rev-vdW-DF2 gives a (100)-oriented film of In2Sr2O5 (about 14 Å thick (on the ordered crystal's own axes)) an IP of 4.31 eV.
DFT-PBEsol predicts that a (100)-oriented CuCeOS surface [No. 129] (3.8 Å film) has an IP of 3.67 eV.
HSEsol gives a neutral vacant Te site (Va_Te) (site 2 of 3) in a sheet of Sb6STe8 (30-atom cell) (remark: doubtful) an IP of 5.44 eV.
DFT (r2SCAN) gives the (001) face of LiPF6 (lithium hexafluorophosphate) [No. 225] (14.6 Å film) an IP of 10.25 eV.